Task: estimate the LAK result for a neutral vacant Ge site (site 4 of 10) in SnGe$_{10}$Si (space group Cm) (36-atom cell, from the pure elements) (remark: doubtful: it includes the strain energy of another functional's geometry).
Answer: E$_f$ 2.45 eV

Q: What does DFT (PBEsol) give for a neutral Ge-on-In antisite (5-fold site) in In3GeO6 (space group Cmc21) (40-atom cell, from the pure elements)?
A: The E$_f$ is 0.48 eV.